[r2SCAN+D3] orthorhombic SrLaO₂Br [Cmcm, no. 63]: total magnetic moment per atom = 0.0 μB/atom
[r2SCAN+U] LiMn2BO6 [Fdd2]: total magnetic moment per atom = 0.0 μB/atom
[r2SCAN+rVV10] rhombohedral Ca₂La₂C [R3̄m, no. 166]: total magnetic moment per atom = 0.0 μB/atom
[hybrid DFT (HSE06)] orthorhombic Cs₂Te₅ [Cmcm, no. 63]: total magnetic moment per atom = 0.0 μB/atom
[DFT (PBE)] rhombohedral GdZrN₂ [R3̄m, no. 166]: total magnetic moment per atom = 0.0 μB/atom
[DFT (r2SCAN)] ScPtCu [P4/nmm]: total magnetic moment per atom = 0.0 μB/atom
[HSEsol] orthorhombic CuHS [P2₁2₁2₁, no. 19]: total magnetic moment per atom = 0.0 μB/atom
[DFT (r2SCAN)] orthorhombic K₂VAsO₅ [Pmc2₁, no. 26]: total magnetic moment per atom = 0.0 μB/atom
[hybrid DFT (HSE06)] trigonal Ba₂MgF₆ [P3̄m1, no. 164]: total magnetic moment per atom = 0.0 μB/atom
[r2SCAN+rVV10] monoclinic lithium cyanate (LiOCN) [Cm, no. 8]: total magnetic moment per atom = 0.0 μB/atom
[DFT (r2SCAN)] PtGeS [Pmn21]: total magnetic moment per atom = 0.0 μB/atom
[DFT (r2SCAN)] Ag2Zn3ZrF12 [P4/mmm]: total magnetic moment per atom = 0.0 μB/atom
[r2SCAN+U] trigonal SrV₂Cl₆ [P3̄1m, no. 162]: total magnetic moment per atom = 0.0 μB/atom
[DFT (r2SCAN)] cubic SrCa₃Sn₂ [Pn3̄m, no. 224]: total magnetic moment per atom = 0.0 μB/atom
[r2SCAN+rVV10] Sr4CaSb4 [Cmce]: total magnetic moment per atom = 0.0 μB/atom
[DFT (r2SCAN)] cubic Np₂Ni₁₃Rh₈B₆ [Fm3̄m, no. 225] (remark: the magnetic order is undecided): total magnetic moment per atom = 0.0 μB/atom
[r2SCAN+rVV10] cubic rubidium hexachloroplatinate(IV) (Rb₂PtCl₆) [Fm3̄m, no. 225]: total magnetic moment per atom = 0.0 μB/atom
[DFT (r2SCAN)] MnFeO4 [P312]: total magnetic moment per atom = 0.2 μB/atom
[HSEsol] rhombohedral CaThTe₂ [R3m, no. 160]: total magnetic moment per atom = 0.0 μB/atom
[r2SCANh] KCaSb [Pnma]: total magnetic moment per atom = 0.0 μB/atom
[r2SCAN+U] Ca2Cr5O10 [P-1]: total magnetic moment per atom = 0.0 μB/atom
[DFT (r2SCAN)] cubic AgCu₃Co₄O₁₂ [Im3̄, no. 204]: total magnetic moment per atom = 0.1 μB/atom
[DFT (r2SCAN)] orthorhombic La₂NiAu [Pmma, no. 51]: total magnetic moment per atom = 0.0 μB/atom
[DFT (r2SCAN)] cubic K₂TlBi [Fm3̄m, no. 225]: total magnetic moment per atom = 0.0 μB/atom